According to optB88-vdW//rev-vdW-DF2, the reaction Ru(Me-amd)2(CO)2* → Ru(CH3NC(CH3)NCH2)(Me-amd)(CO)2* + H* on Ru(10-15) precovered with 10.6 B per nm² (1.69 nm² cell, Me-amd: N,N'-dimethylacetamidinate) (remark: the same calculation in rev-vdW-DF2 missed its lab check on clean surfaces' barriers; the barrier may be far too high, as the path may not begin at the reactant's lowest pose; the surface itself rearranges; the search may have missed a lower arrangement of the layer; it binds differently on the clean surface) has a ΔΔE_TS (covered − clean, each vs. gas phase) of 2.14 eV.
According to RPBE//rev-vdW-DF2, the reaction Rh(cod)(Cp)* + O* → Rh(cyclo[CCH2CH2CHCHCH2CH2CH])(Cp)* + OH* on Rh(211) precovered with 7.9 O per nm² (1.78 nm² cell, cod: 1,5-cyclooctadiene) (remark: the barrier may be too high, as the path starts above the reactants' lowest state; the surface itself rearranges; the layer rearranges into a higher form than its reference, and a lower one may exist; the clean surface's cell may differ in width) has a ΔΔE_TS (covered − clean, each vs. gas phase) of 3.52 eV.
At the optB88-vdW//rev-vdW-DF2 level, the reaction HCOOH* → COOH* + H* on Ir(111) precovered with 1.9 (EtCp) per nm² (1.61 nm² cell) (remark: the same calculation in rev-vdW-DF2 missed its lab check on clean surfaces' barriers; it binds differently on the clean surface; the clean surface's cell may differ in width) shows a ΔΔE_TS (covered − clean, each vs. gas phase) of -0.05 eV.